{"compound": "SiH2(NHtBu)2 adsorbed on bare Cu2O(111)", "system": "coverage 0.81 per nm², intact", "method": "HSE06-D3//r²SCAN+rVV10", "remark": "not checked against measurements; at best metastable, as a reacted form is lower in r2SCAN+rVV10", "E_ads (negative for stable adsorption) [eV]": -2.29}